Simulation summary

Crystal, Space group, Case, Functional, Remark, net spin magnetization integrated over the cell [μ_B], Highest spin moment of any atom [μ_B]
LaScB2O6, No. 148, "Sr_La defect, 1-in-4 replacement", r2SCAN, -, 0.996, 0.058
Bi2STeI2, -, "neutral V_Bi defect (next to 3 I, 2 S and 1 Te) in a sheet, cell size N_atoms = 36", BLYP, -, 1, 0.291
LiO, No. 12, "Mg_Li defect, x_Mg = 4.17%", r2SCAN, -, 1, 0.472
LuBi2O4I, P4/mmm, "Cd substituting for Lu, 1 in 4", r2SCAN, doubtful, 0.549, 0.085
cubic Na2WO4, -, "neutral Na_W defect, cell size N_atoms = 28", PBEsol, -, 1, 0.192
MgAl2Se4, No. 82, "neutral V_Al defect (site 1 of 2), cell size N_atoms = 35", PBEsol+D3(BJ), -, 0.999, 0.244
CsNbP2O8, No. 12, "neutral Cu_i defect, cell size N_atoms = 36", LDA+U, doubtful, 0.000, 0.000
YScAlN3, No. 156, "neutral V_N defect (site 2 of 6), cell size N_atoms = 48", HSE06, doubtful, 0.500, 0.020
Sc3GaN4, No. 47, "Si_N defect (site 4 of 5), x_Si = 3.12%", PBEsol, -, 0.936, 0.188
MgAgAs-type TiPtGe, -, "W_Ti defect, 1-in-8 replacement", PBEsol, "doubtful: the moment doesn't fit the electron count, so bands are partly filled on this k-mesh", 1.571, 0.570
ZnO2, Pa-3, "As substituting for Zn, 1 in 16", HSE06, doubtful, 0.250, 0.021
Ba3ScIr2O9, No. 164, "K_Ba defect (site 1 of 2), 1-in-6 replacement", HSE03, -, 7, 1.045